With r2SCAN meta-GGA, we obtain for Sc2ZnSi2 (P4/mbm, tetragonal) a shear modulus μ of 73.3 GPa and a Young's modulus E of 177 GPa.
With r2SCAN meta-GGA, we obtain for Ta2CN (R-3m, rhombohedral) a shear modulus μ of 177 GPa and a Young's modulus E of 449 GPa.
With r2SCAN meta-GGA, we obtain for Zr2TcCo (Fm-3m) a shear modulus μ of 73 GPa and a Young's modulus E of 189 GPa.
With r2SCAN meta-GGA, we obtain for NiPtF6 (R-3) a shear modulus μ of 32 GPa and a Young's modulus E of 80 GPa.